GeNO2 (No. 6), neutral missing Ge atom (V_Ge) (site 1 of 2), 32-atom cell
functional: r2SCAN+D3(BJ)
remark: doubtful: the cell isn't fully relaxed
total magnetization of the cell: 4 Bohr magnetons
largest atomic spin magnetic moment: 0.904 Bohr magnetons